Computed values

Compound & Space group & Theory & Result \\
\hline
YbGa & Pm$\bar{3}$m & r²SCAN & first moment of the normalized ytterbium partial phonon density of states 78 1/cm; first moment of the normalized gallium partial phonon density of states 117 1/cm \\
LiSbS$_{2}$ & C2/c & r²SCAN & first moment of the normalized lithium partial phonon density of states 171 1/cm; first moment of the normalized antimony partial phonon density of states 110 1/cm; first moment of the normalized sulfur partial phonon density of states 190 1/cm \\
Ca$_{3}$CuIrO$_{6}$ & C2/c & r²SCAN & first moment of the normalized calcium partial phonon density of states 207 1/cm; first moment of the normalized copper partial phonon density of states 207 1/cm; first moment of the normalized iridium partial phonon density of states 192 1/cm; first moment of the normalized oxygen partial phonon density of states 401 1/cm \\
Ca$_{2}$Ti$_{7}$O$_{16}$ & R$\bar{3}$ & r²SCAN & first moment of the normalized calcium partial phonon density of states 218 1/cm; first moment of the normalized titanium partial phonon density of states 298 1/cm; first moment of the normalized oxygen partial phonon density of states 449 1/cm \\
K$_{2}$AuSb & Cmcm & r2SCAN+rVV10 & first moment of the normalized potassium partial phonon density of states 101 1/cm; first moment of the normalized gold partial phonon density of states 61 1/cm; first moment of the normalized antimony partial phonon density of states 106 1/cm \\
Ba$_{2}$GeO$_{4}$ & P2$_{1}$/m & r²SCAN & first moment of the normalized barium partial phonon density of states 97 1/cm; first moment of the normalized germanium partial phonon density of states 292 1/cm; first moment of the normalized oxygen partial phonon density of states 383 1/cm \\
SrBi$_{6}$O$_{4}$(PO$_{4}$)$_{4}$ & P$\bar{1}$ & r²SCAN & first moment of the normalized strontium partial phonon density of states 135 1/cm; first moment of the normalized bismuth partial phonon density of states 101 1/cm; first moment of the normalized phosphorus partial phonon density of states 628 1/cm; first moment of the normalized oxygen partial phonon density of states 459 1/cm \\
BaMn$_{2}$O$_{4}$ & P2$_{1}$/m & r2SCAN+U & first moment of the normalized barium partial phonon density of states 105 1/cm; first moment of the normalized manganese partial phonon density of states 272 1/cm; first moment of the normalized oxygen partial phonon density of states 406 1/cm \\